Simulation summary

crystal; space group; method; remark; average DOS within approximately ±0.2 eV of the Fermi level [states/eV per atom]; mean magnitude of the group velocity on the Fermi surface [10⁵ m/s]
Sn3S; Pmm2, orthorhombic; SCAN; doubtful: the k-mesh, or the interpolation on it, may be too coarse; 0.355; 8.043
SrAuAs; P-6m2, hexagonal; PBEsol; -; 0.254; 3.870